Calculated properties

CmF₃ (#194)
functional: r2SCAN
nearest-neighbour distance d(Cm–F): 2.35 Å

NbZn₃Zr₄ (#123)
functional: r2SCAN
average interband ε₂ between 800 and 2500 nm: 35

K₂Mg₂O₆Te (#12)
functional: r2SCAN
shortest Te–O distance: 1.94 Å
shortest Mg–O distance: 2.10 Å
shortest K–O distance: 2.69 Å

LaTe₂ (#129)
functional: r2SCAN+rVV10
ε_2 at 3 eV excluding the intraband (Drude) term: 8.8
ε_2 at 5 eV excluding the intraband (Drude) term: 11